La5Mo2O12 (P1) by r2SCAN+U → splitting between the top valence band and the next same-spin band 0.40 eV
Ca2AgHgF8 (P-1) by r2SCAN meta-GGA → splitting between the top valence band and the next same-spin band 0.04 eV
EuHfF7 (P2_1) by r2SCAN meta-GGA → splitting between the top valence band and the next same-spin band 0.00 eV, energy separation between the spin-up and spin-down valence-band maxima 1.14 eV
MgMnSnO4 (Imma) by r2SCAN+U → splitting between the top valence band and the next same-spin band 0.05 eV
Ag5Pd2F12 (P-1) by r2SCAN meta-GGA → splitting between the top valence band and the next same-spin band 0.07 eV
FeSi64 (P-43m) by r2SCAN meta-GGA → splitting between the top valence band and the next same-spin band 0.00 eV
MgScMoO4 (Imma) by r2SCAN+U → splitting between the top valence band and the next same-spin band 0.00 eV
K3NpSb2Te6 (C2/m) by r2SCAN+rVV10 → splitting between the top valence band and the next same-spin band 0.04 eV